## one Ga atom on free-standing graphene with a divacancy whose 4 rim atoms each carry one H
rev-vdW-DF2 on r2SCAN+rVV10 geometries results
remark: the same calculation in r2SCAN+rVV10 missed its lab check
binding energy at the most stable site, relative to the free atom (positive = bound): 1.15 eV
E$_{TS}$ (through-sheet penetration, free atom = 0): 0.83 eV
energy of the most strongly bound site measured from the adatom state on the pristine sheet: -0.13 eV
energy relative to an adatom on the pristine sheet at the transition state for passing through: 1.85 eV

## Ni adatom on free-standing monovacancy graphene (one C atom missing)
RPBE on r2SCAN+rVV10 geometries results
remark: the same calculation in r2SCAN+rVV10 missed its lab check
binding energy at the most stable site, relative to the free atom (positive = bound): 5.87 eV
E$_{TS}$ (through-sheet penetration, free atom = 0): -3.85 eV
energy of the most strongly bound site measured from the adatom state on the pristine sheet: -5.11 eV
energy relative to an adatom on the pristine sheet at the transition state for passing through: -3.10 eV

## single Ga atom on freestanding 1H-phase WSe$_2$ monolayer with two Se vacancies on opposite faces at nearest sites
RPBE on r2SCAN+rVV10 geometries results
remark: the same calculation in r2SCAN+rVV10 missed its lab check
binding energy at the most stable site, relative to the free atom (positive = bound): 1.51 eV
E$_{TS}$ (through-sheet penetration, free atom = 0): 1.17 eV
energy of the most strongly bound site measured from the adatom state on the pristine sheet: -1.33 eV
energy relative to an adatom on the pristine sheet at the transition state for passing through: 1.36 eV

## single Nb atom on freestanding 1H-phase MoSe$_2$ monolayer with two Se vacancies on opposite faces at nearest sites
r2SCAN+rVV10 results
remark: this method missed its lab check
binding energy at the most stable site, relative to the free atom (positive = bound): 5.53 eV
E$_{TS}$ (through-sheet penetration, free atom = 0): -3.26 eV
energy change on moving one Nb atom from the bulk to its most stable site: 1.23 eV
relative energy of the pass-through transition state (zero: Nb atom in its bulk): 3.51 eV
energy of the most strongly bound site measured from the adatom state on the pristine sheet: -3.34 eV
energy relative to an adatom on the pristine sheet at the transition state for passing through: -1.06 eV